First-principles data

- CH3C(CH3)NC(CH2)NCH(CH2)CH2(ads) → CH3C(CH2)NC(CH2)NCH(CH2)CH2(ads) + H(ads) on NiSi(010) (Ni/Si termination, b < a < c): rev-vdW-DF2 (remark: not checked against measurements) energy of reaction with all species adsorbed separately -0.70 eV
- F-covered Si0.5Ge0.5(100) surface (2×1, 1 F on each dimer atom), etch step (*Si)GeF3 + HF(g) → *SiH + GeF4(g) (HF breaking the last Ge-Si back bond; once the site has reacted with 2 F2), at the Ge that starts bonded to F at 1.70, F at 1.76, F at 1.76, F at 2.27 and Si at 2.37 Å, whose 2.37 Å bond breaks, 1.22 nm² cell: r2SCAN+rVV10 (remark: not checked against measurements; may include the relief of strain in an etched pit; one random arrangement of the alloy; other bonds change too) energy of reaction for infinitely separated reactants and products 0.29 eV, E(adsorbed products) − E(separated reactants) -0.26 eV, desorption energy of the gas-phase product 0.55 eV
- reaction Al(CH3)(Cp)* → Al(Cp)* + CH3* on Al-terminated Ni2Al3(10-11): rev-vdW-DF2 (remark: this method puts whole depositions too far uphill) energy of reaction with all species adsorbed separately -0.36 eV
- otherwise H-terminated 4H-SiC(0001) with bilayer steps, reaction CH3* + H* → CH4(g) (recombinative desorption) at an atom of a step's edge and a top atom bonded to it (C-CH3 and Si-H), in-plane supercell area 2.62 nm²: RPBE//r2SCAN+rVV10 (remark: not checked against measurements) energy of reaction to the separated products 1.10 eV
- fluorinated silicate glass (SiOF) containing 7 at.% F (Si36F8O68 cell), reaction Si-O + HBr → Si-Br + H-O of one molecule with one Si-O bond, attack on Si bonded to 4 O, cleaving one 1.63 Å bond to O that bridges 2 Si at 128°, site chosen for low product energy: rev-vdW-DF2 on r2SCAN+rVV10 geometries (remark: the same calculation in r2SCAN+rVV10 missed its lab check on reaction energies; the glass is a bond-switching model) ΔE_rxn (vs. free molecule + empty glass, negative = favourable) -0.27 eV
- bond scission in adsorbed CHOH yielding HCO* + H* on the Si/Ti-terminated (131) plane of the C54 polymorph of TiSi2 (Miller indices for a < b < c): rev-vdW-DF2 (remark: not checked against measurements) energy of reaction with all species adsorbed separately -0.80 eV
- (001)-(2×1) surface of Ge, clean away from the reaction site, reaction Ga(CH3)2* → GaCH3* + CH3* (decomposition of an adsorbed fragment; the group's CH3 moves to a surface Ge atom that is three or more bonds from its site, and its Ga atom bonds to a surface Ge atom that is bonded to its site) at neighbouring atoms of two dimers in one row (Ge-Ga(CH3)2 and Ge-CH3), in-plane supercell area 2.56 nm²: HSE06-D3(BJ)//r2SCAN+rVV10 (remark: not checked against measurements; the surface rearranged as it relaxed) energy of the products relative to the reactants -0.44 eV, E_rxn to the product, at the best site located -0.74 eV
- reaction Zr(CH3)CpCl2* + H* → ZrCpCl2* + CH4* on Al-terminated D023-ZrAl3(110): RPBE//rev-vdW-DF2 (remark: this method puts whole depositions too far uphill) energy of reaction with all species adsorbed separately -1.03 eV
- reaction CH3OH* → CH3* + OH* on Ru(0001) precovered with 2.9 tmm per nm², 1.02 nm² cell, tmm: trimethylenemethane: optB88-vdW//rev-vdW-DF2 (remark: not checked against measurements) energy of reaction with all species adsorbed separately -0.37 eV
- reaction Ir(C2H4)2(acac)* + H* → Ir(C2H4)2* + Hacac* on Ir(100), Hacac: acetylacetone (enol), acac: acetylacetonate: r2SCAN+rVV10//rev-vdW-DF2 (remark: this method puts whole depositions too far uphill; a bond is so stretched that an adsorbate may be little more than its pieces) energy of reaction with all species adsorbed separately -1.06 eV
- HfNI3* dissociation to HfI3* and N* on HfN(100) with mixed Hf/N termination: rev-vdW-DF2 (remark: this method puts whole depositions too far uphill) energy of reaction with all species adsorbed separately 2.85 eV
- SiH4* → SiH3* + H* on acac-precovered Mo(110) (2.3 acac/nm²), 1.75 nm² cell, acac: acetylacetonate: rev-vdW-DF2 (remark: not checked against measurements; an adsorbed state may be short-lived; it may split as it lands; the layer has a lower arrangement that the search missed) energy of reaction with all species adsorbed separately -0.32 eV
- bare GaN(10-10), reaction TiCl4 → TiCl3* + Cl* (dissociative adsorption), A_cell = 0.99 nm²: RPBE//r2SCAN+rVV10 (remark: not checked against measurements; other bonds change too) ΔE from reactants at infinite separation to product -1.55 eV
- reaction Al(CH3)3* → Al(CH3)2* + CH3* on Al/Ni-terminated NiAl(110) precovered with 3.0 (EtCp) per nm², slab cell with a surface area of 1.64 nm²: rev-vdW-DF2 (remark: this method puts whole depositions too far uphill; it may split as it lands) energy of reaction with all species adsorbed separately 0.65 eV
- elementary step N2O* → NO* + N* on the Rh(111) surface precovered by 2.5 Me-amd nm⁻², 1.57 nm² cell, Me-amd: N,N'-dimethylacetamidinate: optB88-vdW//rev-vdW-DF2 (remark: not checked against measurements) energy of reaction with all species adsorbed separately -1.73 eV
- rebonded SB-stepped Si(001)-2×1 surface (otherwise bare), reaction SiCl3* → SiCl2* + Cl* (decomposition of an adsorbed fragment; the group's Cl moves to a surface Si atom that is two bonds from its site, and its Si atom bonds to a surface Si atom that is bonded to its site) at two neighbouring rebonded atoms at a step's foot (Si-SiCl3 and Si-Cl), in-plane supercell area 4.73 nm²: HSE06-D3(BJ)//r2SCAN+rVV10 (remark: not checked against measurements; a bare dimer is flat rather than buckled in some state; its electronic state is in doubt; the steps were kept buckled, though a level form with spins is lower in some methods) energy of the products relative to the reactants -0.60 eV, E_rxn to the product, at the best site located -0.95 eV